compound & symmetry & system & measured & method & remark & γ_surf [J/m2] \\
\hline
tetragonal Fe6CoPd(001) slab & P4/mmm & - & - & DFT (r2SCAN) & - & 1.91 \\
diamond cubic Sn(110) slab & - & - & Sn (I41/amd): mean surface energy = 0.68 J/m² (at the melting point) & r2SCAN+rVV10 & - & 0.83 \\
Ca2SnON2 & P-3m1 & (01-12) surface & - & r2SCAN+rVV10 & - & 1.05 \\
Ba16GdSc14AlO40 & Pm & (100) surface & - & DFT (r2SCAN) & - & 0.89 \\
cubic VIrSi(110) slab & F-43m & - & - & DFT (r2SCAN) & - & 2.63 \\
monoclinic Y2GeO5(10-1) slab & C2/c & - & - & DFT (r2SCAN) & - & 1.01 \\
rhombohedral BN(11-20) slab & R3m & - & - & DFT (r2SCAN) & - & 2.74 \\
cubic pyrochlore Pb2Ta2O7(111) slab & - & - & - & r2SCAN+rVV10 & - & 0.89 \\
Ti2SnO5 & Cmcm & (010) surface & - & DFT (r2SCAN) & - & 0.11 \\
trigonal Hf7C6O2(0001) slab & P-3m1 & - & - & DFT (r2SCAN) & - & 0.03 \\
YIrCuIn & F-43m & (311) surface & - & DFT (r2SCAN) & perhaps lowered by a distortion & 1.19 \\
triclinic La5ThW2O13Cl5(1-10) slab & P-1 & - & - & r2SCAN+rVV10 & - & 0.77 \\
tetragonal ScAl2Ge(001) slab & I4/mmm & - & - & DFT (r2SCAN) & - & 1.28 \\
cubic ThRu(110) slab & Pm-3m & - & - & DFT (r2SCAN) & - & 1.06 \\
hexagonal ThCo2Be3Al6(20-21) slab & P6/mmm & no spin & - & DFT (r2SCAN) & - & 1.66 \\
monoclinic ordered Hf0.5Zr0.5O2(11-1) slab & P21/c & - & - & r2SCAN+rVV10 & - & 1.49 \\